Simulation summary

formula	space group	system	theory	remark	energy of substitution [eV]
CaMn2SnO6	R3, #146	cobalt atom occupying a manganese lattice site (site 2 of 2), 1 in 8	HSE06	doubtful: two programs disagree under PBEsol	0.9